Simulation summary

Calculations on LaScW₂C₃ (lanthanum scandium tungsten carbide) (space group Cm) with r2SCAN meta-GGA yield a first-neighbor distance r(W–C) of 2.03 Å, a first-neighbor distance r(Sc–C) of 2.30 Å and a first-neighbor distance r(La–C) of 2.60 Å.

Calculations on intermetallic Sc₃PdCu₂ (space group P3̄m1) with r2SCAN meta-GGA yield a first-neighbor distance r(Sc–Cu) of 2.76 Å and a first-neighbor distance r(Sc–Pd) of 2.82 Å.

Calculations on TaPdSe₅ (tantalum palladium selenide) (space group Cmcm) with r²SCAN+rVV10 yield a first-neighbor distance r(Pd–Se) of 2.50 Å and a first-neighbor distance r(Ta–Se) of 2.62 Å.

Calculations on AgCu4F7 (space group Imm2) with r2SCAN meta-GGA yield a first-neighbor distance r(Cu–F) of 1.87 Å and a first-neighbor distance r(Ag–F) of 2.56 Å.

Calculations on intermetallic CePuAl₄ (space group F4̄3m) with r2SCAN meta-GGA yield a closest Al–Al contact distance of 2.78 Å, a first-neighbor distance r(Ce–Al) of 3.27 Å and a first-neighbor distance r(Pu–Al) of 3.27 Å.

Calculations on Tb(NO3)3 (space group P21/c) with r²SCAN+rVV10 yield a first-neighbor distance r(N–O) of 1.22 Å and a first-neighbor distance r(Tb–O) of 2.33 Å.

With r2SCAN meta-GGA, we obtain for ScZr2Ag (space group Pmma) a first-neighbor distance r(Sc–Ag) of 2.96 Å, a first-neighbor distance r(Zr–Ag) of 2.99 Å and a closest Zr–Zr contact distance of 3.11 Å.

Calculations on beta-glycine (Gly) (space group P2₁) with r²SCAN+rVV10 yield a first-neighbor distance r(H–N) of 1.03 Å, a first-neighbor distance r(C–H) of 1.09 Å and a first-neighbor distance r(C–O) of 1.26 Å.